{"compound": "monoclinic TaNb3P4", "space_group": "C2", "system": "+1.5% biaxial strain in the (001) plane", "method": "DFT (PBEsol)", "a-axis lattice constant [angstrom]": 4.763, "lattice constant b [angstrom]": 11.45, "unit-cell edge length c [angstrom]": 4.663, "density ρ [g/cm³]": 7.620, "mean nearest-neighbour (NN) spacing [angstrom]": 2.517, "distance from niobium to the closest atom in its first coordination shell [angstrom]": 2.517}